trigonal Co₆CrTi₃Si₂ (P3m1) was studied in DFT (r2SCAN), where its maximum local magnetic moment equals 2.99 μ_B, its magnetization equals 0.52 T, its magnitude of the spin polarization at the Fermi level equals 4 % and its energetic preference for ferromagnetism over the lowest-lying alternative ordering equals 19 meV per magnetic atom.

monoclinic Sn₆Ag₃As (P2₁/m) (ISPIN = 1) was studied in DFT (r2SCAN), where its calculated VBM–CBM gap equals 0.00 eV.

hexagonal Ni₃WP₄ (P6̄m2) was studied in r2SCAN+rVV10, where its density ρ equals 7.86 g/cm³, its energy relative to competing phases equals 44 meV/atom, its E_coh per atom equals 5.13 eV atom⁻¹ and its electronic DOS g(E_F) equals 0.31 per eV per atom.

Within DFT (r2SCAN), the (010) surface of TaMnAl (Cmcm) is found to have a surface energy σ of 2.44 J/m2.